{"compound": "Se4SnZn2", "space_group": "I-4, tetragonal", "method": "N12", "remark": "doubtful: it includes the strain energy of another functional's geometry", "heat of formation [eV atom⁻¹]": -0.50}
{"compound": "HILu", "space_group": "R-3m, rhombohedral", "method": "HSE06+D3(BJ)", "heat of formation [eV atom⁻¹]": -1.29}